Cs2CuAsI6 in Fm-3m by DFT-HSE06 → calculated smallest direct gap 1.440 eV